amorphous InGaZnO4 of low density (5.53 g/cm³), O atom (bonded to 3 In and 1 Zn at 1.97 to 2.27 Å), defect-free, quenched sample 3 | HSE06 on r2SCAN geometries (remark: such values missed their lab check; a learned potential made the glass) | ¹⁷O quadrupole coupling C_Q (eQV_zz/h): 1.48 MHz